Calculated properties

According to DFT (r2SCAN), LuZn3P3 (P63/mmc, no. 194) has a calculated density of 5.81 g cm⁻³, an energy above the convex hull of competing phases of -4 meV per atom and a cohesive energy (E_coh) of 3.41 eV/atom.